Simulation summary

crystal	symmetry	theory	remark	result
orthorhombic Na2BaO6S	Cmc21, orthorhombic	r²SCAN+rVV10	-	hole self-trapping energy 1.09 eV; depth of the self-trapped hole's level 2.47 eV
Cd4SeS3	Pmn21	r²SCAN+rVV10	no self-trapped carrier was found	hole self-trapping energy 0.00 eV